DFT results

| compound | symmetry | case | method | lattice strain Δd/d0 of the (0001) planes [%] |
|---|---|---|---|---|
| MoIr | R3̄m, rhombohedral | +1.5% (0001) biaxial strain | DFT-PBEsol | -0.847 |